{"formula": "wurtzite GaN", "sg": "P63mc", "case": "interstitial F next to interstitial H, charge +1, spin 1/2, about C1 symmetry, nucleus: N with 1 H at 1.02 Å and 2 Ga at 1.89 to 1.90 Å, with the most spin", "xc": "HSE06", "remark": "a lower, rearranged state exists", "¹⁴N A-tensor eigenvalue of smallest magnitude [MHz]": -4.34, "¹⁴N A-tensor eigenvalue of intermediate magnitude [MHz]": -4.97, "principal ¹⁴N hyperfine coupling constant of largest magnitude [MHz]": 118, "core-polarization correction to the ¹⁴N Fermi-contact hyperfine coupling [MHz]": -41.4}
{"formula": "bare Ru(0001) surface", "case": "reaction [C5H6O2]H* + Ru(EtCp)(dmpd) → [C5H6O2]Ru(EtCp)* + Hdmpd (Ru(EtCp)(dmpd) = (2,4-dimethylpentadienyl)(ethylcyclopentadienyl)ruthenium) at a full inhibitor layer of acetylacetone (enol) (bound by Hacac → C5H7O2* + ½ H2; 2.5 per nm²), A = 1.57 nm² per cell", "xc": "r2SCAN+rVV10", "remark": "not checked against measurements; the top may be a constrained point on the way into the layer", "TS energy relative to separated reactants [eV]": 1.22}
{"formula": "interstitial C impurity at the (1 -4 0)/(-10 -2 7) asymmetric Σ51 boundary, 48.9°, in bcc Mo", "case": "position 50 in the MLIP stability order of 123 sites (most stable = 1), coverage of 0.81 solute atoms per nm²", "xc": "RPBE", "remark": "not checked against measurements", "segregation energy vs. lowest-energy bulk site in Mo (E_seg < 0: bound) [eV]": -1.10}
{"formula": "amorphous Al2O3 film surface with an areal OH density of 7.2/nm²", "case": "reaction Mo(CO)6 → Mo(CO)5* + CO at a full inhibitor layer of benzotriazole (bound by benzotriazole + OH* → C6H4N3* + H2O; 3.6 per nm²), less one molecule per cell,, 1.11 nm² supercell, gas pressure 10 Pa", "xc": "transition-state theory on optB88-vdW//r2SCAN+rVV10", "remark": "not checked against measurements; one patch of a glass that a learned potential made; the slab has a lower form; with estimated vibrations", "common logarithm of the forward reaction rate coefficient (per second, from the adsorbed state) at 250 °C": -1.5}
{"formula": "Si dangling bond back-bonded to three N atoms near the interface of Si3N4 on the polar faces of GaN", "case": "a-Si3N4/GaN(000-1) N-face, interface 2, 5.1 Å into the a-Si3N4", "xc": "HSE06", "remark": "one site in one model", "total spin magnetisation in charge state +1 [Bohr magnetons]": 0.00, "nearest-neighbor distance of the Si atom, to N, charge state +1 [Å]": 1.634, "IAO atomic charge of Si for the defect in charge state +1 [e]": 1.49}
{"formula": "a-InGaZnO (In:Ga:Zn = 3:1:2)", "case": "O atom (neighbours Zn at 1.90 Å (which has 4 O), Zn at 1.92 Å (4 O), Zn at 1.93 Å (4 O), In at 2.25 Å (5 O); 2.66 Å from the defect) at interstitial H (charge -1; as H on metal; nearest metals In at 1.8 Å, Ga at 2.2 Å, Zn at 2.3 Å, In at 3.1 Å and In at 3.3 Å)", "xc": "LAK ΔSCF on r2SCAN geometries", "remark": "not checked against measurements; a learned potential made the glass; usually not the lowest form at this charge; without the cell's charged background, about 0.2 eV higher per unit of positive charge", "O 1s XPS binding energy shift vs. the mean over O atoms in the defect-free film [eV]": -0.29}
{"formula": "a-InGaZnO (In:Ga:Zn = 5:1:3)", "case": "O atom (neighbours Zn at 1.98 Å (which has 4 O), Zn at 1.98 Å (4 O), Zn at 2.00 Å (4 O), In at 2.16 Å (6 O)), defect-free, melt-quenched sample 1, broadened by 1 eV, energy scale aligned to the experimental peak of ZnO", "xc": "r2SCAN with a full core hole", "remark": "not checked against measurements; a learned potential made the glass", "peak absorption cross section at the oxygen K edge (1st peak out of 2) [Mb]": 0.79, "O K-edge absorption cross section at the 2nd of 2 peaks [Mb]": 1.02}
{"formula": "single gas-phase pair of neutral S and Nb atoms", "case": "most stable electronic state found, E = 0 for the dissociated atoms", "xc": "scalar-relativistic LDA", "remark": "not checked against measurements", "interatomic potential at 0.2 Å [eV]": 11798.1, "interatomic potential at 0.25 Å [eV]": 7215.9, "interatomic potential at 0.3 Å [eV]": 4722.2, "interatomic potential at 0.35 Å [eV]": 3277.9, "interatomic potential at 0.4 Å [eV]": 2350.0, "interatomic potential at 0.45 Å [eV]": 1676.8}
{"formula": "gas-phase reaction NiI2 + H2 → NiHI + HI", "xc": "transition-state theory on CCSD(T)//PBE0-D3(BJ)", "remark": "not checked against measurements; the saddle lies below the separated products; the program warned about an electronic state; a large T1 diagnostic; oxidative addition wasn't searched", "log10 k_eff (s⁻¹) per molecule at 100 Pa co-reactant pressure and 200 °C": -6.3, "log10 k_eff (s⁻¹) per molecule at 100 Pa co-reactant pressure and 300 °C": -4.0, "log10 k_eff (s⁻¹) per molecule at 100 Pa co-reactant pressure and 400 °C": -2.4}
{"formula": "single interstitial Zn atom in a-Al2O3", "case": "EF at midgap", "xc": "HSE06 on r2SCAN geometries", "remark": "not checked against measurements; a learned potential made the glass", "thermodynamically stable charge state [e]": 2}
{"formula": "V_O in a-In-Zn-O (In:Zn = 5:1)", "case": "EF = EC, 21 sampled sites capable of trapping electrons", "xc": "DD-PBE0", "remark": "a learned potential made the glass; not checked against measurements", "fraction of sites with thermodynamically stable charge state +2 [%]": 71, "fraction of sites with thermodynamically stable charge state 0 [%]": 29}
{"formula": "non-crystalline In-Ga oxide of metal composition In:Ga = 2:1", "case": "metal with a share of the trapped electrons at an O vacancy (charge 0)", "xc": "HSE06 ΔSCF on r2SCAN geometries", "remark": "not checked against measurements; a learned potential made the glass; some sites may ionize in a larger cell; some sites include a lasting rearrangement of the glass", "avg. ΔBE(In 3d) (10 In sites, vs. mean In BE of the defect-free film) [eV]": -0.45, "minimum In 3d core-level shift (CLS) across 10 In sites, referenced to the mean In binding energy in the defect-free film [eV]": -0.85, "In 3d core-level binding energy shift relative to the In average in the defect-free film (maximum over 10 sites where the atom is In) [eV]": 0.00, "In 3d binding energy shift scatter (1σ, 10 sites where the selected atom is In) [eV]": 0.28, "average In 3d chemical shift for indium bonded to 4 O (5 sites, relative to the mean indium binding energy in the defect-free film) [eV]": -0.50, "average In 3d chemical shift for indium bonded to 5 O (4 sites, relative to the mean indium binding energy in the defect-free film) [eV]": -0.45}
{"formula": "Ge(100)-(2×1), with one OH and one H on each dimer, and every OH on the same side of the row", "case": "reaction O-H* + WF6 → O-WF5* + HF (first ligand exchange), 1.28 nm² cell", "xc": "r2SCAN+rVV10", "ZPE correction to the activation barrier, relative to the adsorbed state [eV]": -0.12, "zero-point vibrational energy (ZPVE) correction to the TS energy, relative to the separated reactants [eV]": -0.05, "ZPE(adsorbed state before reaction) − ZPE(separated reactants) [eV]": 0.07, "zero-point vibrational contribution to the energy of reaction, from isolated reactants to isolated products [eV]": -0.07}
{"formula": "anatase cell of 8 TiO2 units with 1 of its titanium atoms replaced by zirconium", "case": "(001) film at -2% biaxial strain, space group P1, the ideal anatase cell's axes a ≤ b, single domain at 0 K and fixed strain", "xc": "r2SCAN+rVV10 with PBEsol's Born charges and ε∞", "remark": "this method missed its lab check; r2SCAN+rVV10 missed a lab check of how strain shifts anatase's soft mode", "out-of-plane polarization change ΔP⊥ under a field of 1 MV/cm applied in the softer sense [μC/cm²]": 2.20, "ESD (1 MV/cm, field normal to film, softer sense) [J/cm³]": 1.10}
{"formula": "a-Al2O3 between tungsten (110) contacts", "case": "O atom (bonded to 1 Al at 1.83 Å and 2 W at 2.02 to 2.08 Å; 1.5 Å into the amorphous Al2O3 from the electrode's outer plane) in a stack", "xc": "LAK ΔSCF on r2SCAN geometries", "remark": "atoms' shifts narrowly missed their lab check; one small model of the interface; the stack has a lower, rebuilt form; the shift's zero is unsure by a few tenths of an eV", "O 1s peak shift toward higher binding energy from the average position in a-Al2O3 at 3 to 5.5 Å from the metal surface [eV]": -1.46}
{"formula": "orthorhombic Ca2Ag7", "sg": "#63", "case": "r²SCAN geometry, b < a < c setting", "xc": "PBEsol + Boltzmann transport with a constant mean free path", "remark": "the same calculation in r2SCAN missed its lab check", "ordinary low-field Hall coefficient RH for B ∥ a at 295 K (negative for electrons) [×10⁻¹⁰ m³/C]": 4.84, "weak-field ordinary Hall coefficient at 295 K with the magnetic field along the b axis [×10⁻¹⁰ m³/C]": 1.80, "ordinary Hall resistivity per unit field ρH/B at 295 K for weak B along c (negative for electron-like conduction) [×10⁻¹⁰ m³/C]": 5.21, "295 K ordinary Hall coeff. (low field, avg. over directions, − for electrons, + for holes) [×10⁻¹⁰ m³/C]": 3.95}
{"formula": "displacement of one H2O from [Pt(H2O)4]²⁺(aq) by C6H4N3⁻(aq) to form [Pt(C6H5N3)(OH)(H2O)2]⁺(aq)", "case": "ligand, in any protonation state: benzotriazole", "xc": "ωB97M-V/SMD//B3LYP-D4 with 12 explicit outer waters", "remark": "this method missed its lab check; the method's mean absolute error on like measurements is 1.8 log units", "lg K for complex formation at 25 °C": 14.1, "standard free energy of reaction (ΔG°_r, 25 °C) [kJ/mol]": -80.6}
{"formula": "uncovered TiN(100) vs. amorphous Si3N4 functionalized with NH2 at 4.3/nm² and NH at 4.3/nm²", "case": "initial uptake of SiH2I2 after the inhibitor aniline (100 Pa; a full layer wherever it stays), at 10 Pa precursor", "xc": "transition-state theory on r2SCAN+rVV10 (no better than guessing on published processes)", "remark": "this method missed its lab check on sticking probabilities; first steps on ideal surfaces, not a film's selectivity; one patch of a glass that a learned potential made; the limits are for a further step that takes 1 s or no time; the slab has a lower form; this approach missed its lab check on selectivity; uptake on TiN(100) is rough", "lower limit of log10 of the uptake rate on TiN(100) over that on Si3N4 at 250 °C": -20.2, "lower limit of log10 of the uptake rate on TiN(100) over that on Si3N4 at 400 °C": -18.1, "lower limit of log10 of the uptake rate on TiN(100) over that on Si3N4 at 550 °C": -16.8, "upper bound of the log10 uptake-rate ratio of TiN(100) to Si3N4 at 250 °C": -11.2, "upper bound of the log10 uptake-rate ratio of TiN(100) to Si3N4 at 400 °C": -8.2, "upper bound of the log10 uptake-rate ratio of TiN(100) to Si3N4 at 550 °C": -6.3}
{"formula": "clean (110)-oriented NiAl surface", "case": "I atom (bonded to 2 Ni and Al of the surface; one of 3 alike) of reacted SiI4 (split into Si (on Al and Ni) and 4 × I (on Al and Ni)), adsorption density 1.08 nm⁻²", "xc": "r2SCAN ΔSCF on r2SCAN+rVV10 geometries", "remark": "its lab check passed, but had no case like this; other products may be lower", "BE(I 3d5/2) relative to the Fermi edge with single-line experimental calibration [eV]": 619.92}
{"formula": "bare W(110)", "case": "reaction MoOCl4 → MoOCl3* + Cl* at a full inhibitor layer of bis(dimethylamino)dimethylsilane (bound by SiMe2(NMe2)2 → SiC4H12N* + C2H6N*; 1.3 per nm²), 1.48 nm² cell, gas at 10 Pa", "xc": "transition-state theory on r2SCAN+rVV10", "remark": "not checked against measurements; from a constrained structure, not a true saddle; other bonds change too; with estimated vibrations", "log10 of net reaction events per site per second at 250 °C, disregarding competing reactions": 4.2, "log10 of net reaction events per site per second at 400 °C, disregarding competing reactions": 4.1, "log10 of net reaction events per site per second at 550 °C, disregarding competing reactions": 4.1}
{"formula": "gas-phase dissociative electron attachment e⁻ + Ru(MeCp)(dmpd) → Ru(dmpd)⁻ + MeCp", "case": "dmpd: 2,4-dimethylpentadienyl", "xc": "PBE0-D3(BJ)//ωB97X-D3(BJ)", "remark": "not checked against measurements", "0 K thermochemical threshold energy [eV]": 4.65}
{"formula": "a-InGaZnO (In:Ga:Zn = 5:1:6)", "case": "O atom (bonded to 1 In and 3 Zn; to 4 Zn without the defect; 2.62 Å from the defect) at interstitial H (charge -1; as H on metal; nearest metals Zn at 1.7 Å, Zn at 1.7 Å, Zn at 1.8 Å, In at 2.9 Å and Zn at 3.3 Å)", "xc": "r2SCAN", "remark": "such values missed their lab check; a learned potential made the glass; usually not the lowest form at this charge; includes a lasting rearrangement of the glass", "nuclear quadrupole coupling constant C_Q of ¹⁷O [MHz]": 3.49, "EFG tensor asymmetry": 0.40}
{"formula": "PdF3", "sg": "R-3c", "xc": "r2SCAN+rVV10//rev-vdW-DF2", "remark": "not checked against measurements; counts from a falsely ferromagnetic state of an element; open d shells are described poorly without a U", "heat of formation at 298 K from solid palladium and F2 gas at 1 bar, with harmonic phonons [eV atom⁻¹]": -1.476}
{"formula": "dehydrated amorphous SiO2 with strained, exposed Si sites and 1.4 free OH/nm²", "case": "Hf atom (bonded to 3 N and 5 C, and to O of the surface) of intact adsorbed HfCp(NMe2)3, adsorption density 0.69 nm⁻²", "xc": "r2SCAN on r2SCAN+rVV10 geometries", "remark": "one small patch, and a learned potential made the glass; the surface is metastable, as it has a lower form; partly dissociated, with a bond stretched by over 18%", "Bader charge on Hf in the ground state [e]": 2.32, "final-state Bader charge of Hf, including the core-hole charge [e]": 2.27, "core-hole-induced increase in the adsorbate's Bader electron count (overestimates CT)": 0.22}
{"formula": "tetragonal Al3Ti", "sg": "#139", "case": "(102)-oriented surface, axes: 3.8 × 3.8 × 8.6 Å", "xc": "r2SCAN+rVV10//rev-vdW-DF2", "remark": "not checked against measurements", "electron work function [eV]": 4.1}
{"formula": "single Pt atom adsorbed on a free-standing 1H-MoS2 monolayer containing one substitutional Re at one Mo site", "xc": "r2SCAN+rVV10", "remark": "not checked against measurements; the top is a crossing of two electronic states", "trans-sheet penetration energy barrier measured from the as-landed position [eV]": 3.63}
{"formula": "electron-induced dipolar dissociation of gaseous AlHF into H⁻ and AlF⁺", "xc": "r2SCAN-D4//ωB97X-D3(BJ)", "remark": "not checked against measurements", "0 K thermochemical threshold energy [eV]": 10.37}
{"formula": "ligand exchange [NbO(OH)3(H2O)2] + NO3⁻ + H⁺ → [NbO(NO3)(OH)2(H2O)2] + H2O in water", "case": "ligand, in any protonation state: nitrate", "xc": "LC-ωPBE-D3(BJ)/SMD//B3LYP-D4 with no outer waters and a literature proton hydration energy", "remark": "not checked against measurements, and ωB97M-V/SMD's mean absolute error on binding constants is 8.1 log units", "log10 equilibrium constant (25 °C)": 2.3}
{"formula": "F on O's site in amorphous In-Ga-Zn oxide (In:Ga:Zn = 2:3:1)", "case": "at an O site originally bonded to Ga at 1.88 Å, Ga at 2.02 Å, Zn at 2.12 Å, In at 2.22 Å", "xc": "HSE06 (relaxed in HSE06)", "remark": "a learned potential made the glass; not checked against measurements; one site in one model", "trap depth Ec − Et (−/+) [eV]": -0.75}
{"formula": "the third transition state in the aqueous cleavage of the B-O bond of B(OH)2-OSi(OH)3 (a cluster model of borosilicate glass) by NH2OH (by its O)", "case": "3 further explicit waters, etchant at 1 mol/L, associative path; at this point: B-O breaks", "xc": "B3LYP-D4/C-PCM", "B–O_LG distance (LG: leaving group) [Å]": 1.867, "imaginary frequency magnitude [cm⁻¹]": 168}
{"formula": "Gd-doped tetragonal (P42/nmc) Hf0.5Zr0.5O2 with Gd on 12.5% of cation sites and compensating vacancies on 3.12% of O sites", "case": "in-plane lattice fixed to the polar phase's (111) plane at +2% biaxial strain, most stable orientation of this phase, one Hf14Zr14Gd4O62 special quasirandom structure", "xc": "PBEsol", "remark": "the same calculation in r2SCAN+rVV10 missed its lab check; the tetragonal cell is distorted, and is tetragonal only on average; linear only in small fields", "average low-frequency dielectric constant at constant strain": 43.2, "out-of-plane static permittivity at fixed strain, fourfold axis about 55° from the film normal": 28.9, "minimum principal value of the static relative permittivity tensor at fixed strain": 27.1, "middle eigenvalue of the static dielectric tensor at fixed strain": 30.8, "largest principal static dielectric constant at fixed strain": 71.8}
{"formula": "monoclinic HfO2", "sg": "#14", "case": "Rh_Hf center, spin state with total moment 3 μB for defect charge +2 and 2 μB for defect charge +1", "xc": "r2SCAN", "remark": "the same atoms are lower as another defect; the spin is unsure; one charge would lose its carrier to a band; the host also self-traps holes; from an extrapolated curve; such barriers missed their lab check, and real ones can be far lower", "Marcus-theory energy barrier to hole capture, initial charge +1 [eV]": 0.19}